DFT results

Compound	Symmetry	Functional	Result
Cs2Cu3PdF12	R-3m	DFT-r2SCAN	hole mass (in the ab plane) 8.6 m_e; hole mass (along c) 2.0 m_e
WNi9In2	P4/mmm	DFT-r2SCAN	volume 12.2 Å³ per atom
C11H19ClNNbOSi	P-1	r2SCAN+rVV10	nearest neighbours (H–C) 1.08 Å; nearest neighbours (C–C) 1.42 Å; nearest neighbours (N–C) 1.44 Å; nearest neighbours (Si–O) 1.64 Å; nearest neighbours (N–Nb) 1.76 Å; nearest neighbours (Nb–Cl) 2.39 Å
MgCoGa2	P21/c	DFT-r2SCAN	states at the Fermi level per eV per atom of its element (Co 3d) 0.30; states at the Fermi level per eV per atom of its element (Ga 4s) 0.013; states at the Fermi level per eV per atom of its element (Ga 4p) 0.093
RaLa2Mn2O7	I4/mmm	DFT-HSE06	calculated gap of one spin 4.37 eV
TiNbCrIr	F-43m	DFT-r2SCAN	states at the Fermi level 0.27 per eV per atom
Fr2HgPdCl6	I4/mmm	r2SCAN+rVV10	formation energy -1.46 eV per atom
Sr3IrAg	C2/m	DFT-r2SCAN	electrons per atom (filled shells, Ir 5d) 8.4; band centre from the Fermi level (filled shells, Ir 5d) -2.68 eV; electrons per atom (filled shells, Ag 4d) 9.9; band centre from the Fermi level (filled shells, Ag 4d) -4.87 eV
Sr2ScRh4As3	P-4m2	DFT-r2SCAN	mean Bader charge (Sr) 1.36 e; mean Bader charge (Sc) 1.49 e; mean Bader charge (Rh) -0.67 e; mean Bader charge (As) -0.51 e
HfAgIn	Cmcm	DFT-r2SCAN	field gradient Vzz (In) 13.0 ×10²¹ V/m²; field gradient's asymmetry (In) 0.71; quadrupole coupling size (In) 243 MHz; highest NQR line (In) 38.8 MHz
Ag14InSb	Amm2	DFT-r2SCAN	quadrupole coupling size (Sb) 35.6 MHz; highest NQR line (Sb) 9.77 MHz
Au2CuAl	C2/m	DFT-r2SCAN	field gradient Vzz (Cu) -1.02 ×10²¹ V/m²; field gradient's asymmetry (Cu) 0.27; quadrupole coupling size (Cu) 5.42 MHz; highest NQR line (Cu) 2.74 MHz; field gradient Vzz (Al) -0.51 ×10²¹ V/m²; field gradient's asymmetry (Al) 0.51
Ca2Rh3CuSb4	P-4m2	DFT-r2SCAN	unscreened plasma energy of free electrons 4.49 eV; least unscreened plasma energy over polarisations 3.47 eV; lowest plasmon 15.20 eV; plasmonic quality −ε1/ε2 at 633 nm 0.51; sunlight absorbed by an opaque piece 42 %; daylight through a 10 nm film 49 %
YNi4Au3O12	Im-3	r2SCAN+U	formation energy -1.12 eV per atom
Ba6Te5S	C2/m	r2SCAN+rVV10	distance to the next valence band 0.00 eV
Sc11Mg13	Cmmm	DFT-r2SCAN	nearest neighbours (Mg–Mg) 3.07 Å; nearest neighbours (Sc–Mg) 3.10 Å